First-principles data

LAK on r2SCAN geometries gives an O atom (bonded to 2 In and 1 Ga; 3.52 Å from the defect) at interstitial H (charge -1; as a hydroxyl; nearest metals In at 2.4 Å, In at 2.7 Å, In at 2.7 Å, In at 2.8 Å and In at 3.0 Å) in amorphous In-Ga oxide (In:Ga = 1:2) (remark: such values missed their lab check; a learned potential made the glass; it may ionize in a larger cell; metals trap two of the electrons, and in HSE06 such forms are almost never as stable as charge +1; includes a lasting rearrangement of the glass) a quadrupole coupling C_Q of ¹⁷O of 4.62 MHz. r2SCAN predicts that an O atom (bonded to 2 In, 1 Ga and 1 Zn; to 1 In, 1 Ga and 1 Zn without the defect; 2.45 Å from the defect) at an O vacancy (charge +2; the missing O was bonded to 3 In and 1 Zn; nearest metals In at 2.2 Å, In at 2.4 Å, Zn at 2.5 Å, In at 2.5 Å and Zn at 3.1 Å) in InGaZnO4 in the amorphous phase (remark: such values missed their lab check; a learned potential made the glass) has a quadrupole coupling C_Q of ¹⁷O of -2.18 MHz and a field-gradient asymmetry η of 0.74. HSE06 on r2SCAN geometries predicts that an O atom (bonded to 3 Ga; 2.87 Å from the defect) at an O vacancy (charge 0; the missing O was bonded to 1 In and 3 Ga; nearest metals Ga at 1.3 Å, In at 2.2 Å, Ga at 2.4 Å, Ga at 3.0 Å and In at 3.5 Å) in amorphous oxide of In and Ga in the atomic ratio 1:5 (remark: such values missed their lab check; a learned potential made the glass) has a quadrupole coupling C_Q of ¹⁷O of 6.02 MHz. r2SCAN with semicore states gives an O atom (bonded to 2 In and 1 Ga at 1.82 to 2.22 Å) in amorphous InGaZnO_x (In/Ga/Zn molar ratio 3/2/1) (pristine structure from quench run 2) (remark: such values missed their lab check; a learned potential made the glass) a quadrupole coupling C_Q of ¹⁷O of 4.59 MHz. r2SCAN predicts that an O atom (bonded to 3 Ga; 3.75 Å from the defect) at interstitial H (charge +1; as a hydroxyl; nearest metals Ga at 2.4 Å, Ga at 2.5 Å, Ga at 2.6 Å, Ga at 2.6 Å and Ga at 2.7 Å) in Ga2O3 in the amorphous phase (remark: such values missed their lab check; a learned potential made the glass) has a quadrupole coupling C_Q of ¹⁷O of 4.19 MHz and a field-gradient asymmetry η of 0.38. HSE06 on r2SCAN geometries gives an O atom (bonded to 2 In and 2 Zn at 1.87 to 2.40 Å) in amorphous oxide of In and Zn in the atomic ratio 1:1 (pristine structure from quench run 1) (remark: such values missed their lab check; a learned potential made the glass) a quadrupole coupling C_Q of ¹⁷O of -1.98 MHz. HSE06 on r2SCAN geometries gives an O atom (bonded to 1 In and 2 Ga at 1.84 to 2.29 Å) in amorphous oxide of In and Ga in the atomic ratio 3:1 (pristine structure from quench run 4) (remark: such values missed their lab check; a learned potential made the glass) a quadrupole coupling C_Q of ¹⁷O of 5.96 MHz. r2SCAN gives an O atom (bonded to 1 In and 3 Zn; 2.92 Å from the defect) at an O vacancy (charge 0; the missing O was bonded to 1 In, 1 Ga and 1 Zn; nearest metals Zn at 1.7 Å, In at 1.8 Å, Ga at 2.4 Å, Zn at 2.9 Å and In at 3.2 Å) in amorphous InGaZnO_x (In/Ga/Zn molar ratio 2/1/2) (remark: such values missed their lab check; a learned potential made the glass) a quadrupole coupling C_Q of ¹⁷O of -2.41 MHz and a field-gradient asymmetry η of 0.54. LAK on r2SCAN geometries gives an O atom (bonded to 1 In, 1 Ga and 2 Zn at 1.88 to 2.28 Å) in amorphous InGaZnO_x (In/Ga/Zn molar ratio 1/1/2) (pristine structure from quench run 2) (remark: such values missed their lab check; a learned potential made the glass) a quadrupole coupling C_Q of ¹⁷O of -3.48 MHz. HSE06 on r2SCAN geometries predicts that an O atom (bonded to 3 Ga at 1.85 to 1.89 Å) in amorphous InGaZnO_x (In/Ga/Zn molar ratio 1/4/1) (pristine structure from quench run 1) (remark: such values missed their lab check; a learned potential made the glass) has a quadrupole coupling C_Q of ¹⁷O of 5.08 MHz. HSE06 on r2SCAN geometries gives an O atom (bonded to 2 In, 1 Ga and 1 Zn at 1.86 to 2.26 Å) in amorphous InGaZnO_x (In/Ga/Zn molar ratio 1/2/1) (pristine structure from quench run 1) (remark: such values missed their lab check; a learned potential made the glass) a quadrupole coupling C_Q of ¹⁷O of -1.79 MHz. HSE06 on r2SCAN geometries predicts that an O atom (bonded to 2 In and 1 Ga at 1.90 to 2.11 Å) in amorphous InGaZnO_x (In/Ga/Zn molar ratio 2/1/1) (pristine structure from quench run 5) (remark: such values missed their lab check; a learned potential made the glass) has a quadrupole coupling C_Q of ¹⁷O of 4.94 MHz. LAK on r2SCAN geometries predicts that an O atom (bonded to 2 In and 2 Zn; 3.93 Å from the defect) at an O vacancy holding one H (charge +1; as H on metal; the missing O was bonded to 1 In and 3 Zn; nearest metals Zn at 1.8 Å, In at 2.1 Å, Zn at 2.4 Å, Zn at 2.4 Å and In at 3.6 Å) in amorphous InGaZnO_x (In/Ga/Zn molar ratio 5/1/6) (remark: such values missed their lab check; a learned potential made the glass) has a quadrupole coupling C_Q of ¹⁷O of -2.92 MHz. HSE06 on r2SCAN geometries gives an O atom (bonded to 4 Zn; 3.98 Å from the defect) at interstitial H (charge -1; as a hydroxyl; nearest metals Ga at 2.4 Å, Zn at 2.5 Å, Zn at 2.6 Å, Zn at 2.7 Å and Ga at 2.9 Å) in amorphous InGaZnO_x (In/Ga/Zn molar ratio 1/3/6) (remark: such values missed their lab check; a learned potential made the glass; metals trap two of the electrons, and in HSE06 such forms are almost never as stable as charge +1; includes a lasting rearrangement of the glass; the sign means little, as η is near 1) a quadrupole coupling C_Q of ¹⁷O of -1.62 MHz. r2SCAN with semicore states predicts that an O atom (bonded to 2 In and 2 Zn at 1.95 to 2.21 Å) in amorphous InGaZnO_x (In/Ga/Zn molar ratio 3/1/2) (pristine structure from quench run 3) (remark: such values missed their lab check; a learned potential made the glass) has a quadrupole coupling C_Q of ¹⁷O of 0.77 MHz. r2SCAN with semicore states predicts that an O atom (bonded to 4 In at 2.11 to 2.21 Å) in amorphous InGaZnO_x (In/Ga/Zn molar ratio 4/1/1) (pristine structure from quench run 1) (remark: such values missed their lab check; a learned potential made the glass) has a quadrupole coupling C_Q of ¹⁷O of -1.53 MHz. LAK on r2SCAN geometries gives an O atom (bonded to 1 In and 2 Ga; 2.96 Å from the defect) at interstitial H (charge -1; as H on metal; nearest metals In at 1.8 Å, Ga at 2.7 Å, In at 2.8 Å, Ga at 2.9 Å and Ga at 3.1 Å) in amorphous oxide of In and Ga in the atomic ratio 1:1 (remark: such values missed their lab check; a learned potential made the glass; usually not the lowest form at this charge) a quadrupole coupling C_Q of ¹⁷O of 4.28 MHz. LAK on r2SCAN geometries predicts that an O atom (bonded to 1 In and 2 Zn at 1.87 to 2.03 Å) in amorphous In-Ga-Zn oxide (In:Ga:Zn = 4:2:3) (defect-free, quenched sample 3) (remark: such values missed their lab check; a learned potential made the glass; the sign means little, as η is near 1) has a quadrupole coupling C_Q of ¹⁷O of 5.05 MHz.